Calculations on Ni on Y's site in cubic Y2O3 (space group Ia-3) (on the Y site with 6 O neighbours at a mean 2.28 Å, net spin 1 μB at charge 0 and 2 μB at charge -1) with r2SCAN (remark: the carrier changes its orbital on the way; the host also self-traps holes; such barriers missed their lab check, and real ones can be far lower) yield a Marcus capture barrier (hole capture at charge -1) of 0.00 eV.

Calculations on the complex formed by an As dopant on a Si site and a Si vacancy defect in 4H-SiC (one Si(h) and one Si(k) site, total magnetic moment 3 μB in charge state 0 and 2 μB in charge state -1, metastable configuration for charge -1) with r2SCAN (remark: the same atoms are lower as another defect; the spin is unsure; such barriers missed their lab check, and real ones can be far lower) yield a Marcus capture barrier (electron capture at charge 0) of 0.64 eV, a classical capture barrier from the configuration-coordinate curves (hole capture at charge -1) of 1.56 eV and a Marcus capture barrier (hole capture at charge -1) of 1.52 eV.

Calculations on Al on Si's site next to Pt on Si's site in diamond cubic Si (space group Fd-3m) (net spin 0 μB at charge +1 and 1 μB at charge 0) with HISS (remark: such barriers missed their lab check, and real ones can be far lower) yield a Marcus capture barrier (electron capture at charge +1) of 1.04 eV and a Marcus capture barrier (hole capture at charge 0) of 0.09 eV.

With HISS, we obtain for the complex formed by a Cd dopant on a Ga site and a Ga vacancy defect in wurtzite GaN (space group No. 186) (N↑ − N↓ equivalent to 2 μB at q = +2 and 1 μB at q = +1) (remark: the same atoms are lower as another defect; such barriers missed their lab check, and real ones can be far lower) a Marcus capture barrier (electron capture at charge +2) of 1.74 eV, a classical capture barrier from the configuration-coordinate curves (hole capture at charge +1) of 0.02 eV and a Marcus capture barrier (hole capture at charge +1) of 0.02 eV.

With r2SCAN, we obtain for interstitial O in wurtzite AlN (space group P63mc) (net spin 1 μB at charge +1 and 0 μB at charge 0) (remark: the same atoms are lower as another defect; from an extrapolated curve; such barriers missed their lab check, and real ones can be far lower) a Marcus capture barrier (hole capture at charge 0) of 0.09 eV.

With HSE06, we obtain for the complex formed by a Mg dopant on a Ga site and a Ga vacancy defect in monoclinic Ga2O3 (Ga site of CN 4 (mean Ga–O 1.84 Å) plus Ga site of CN 6 (mean Ga–O 2.00 Å), net spin 1 μB at charge +1, 2 μB at charge 0, metastable at charges +1 and 0) (remark: the same atoms are lower as another defect; may be a broken-symmetry spin state; one charge is never the lowest (negative U); the pair isn't bound at some charges; the carrier's state changes on the way, so the curve is extrapolated; the carrier changes its orbital on the way; such barriers missed their lab check, and real ones can be far lower) a Marcus capture barrier (electron capture at charge +1) of 0.91 eV.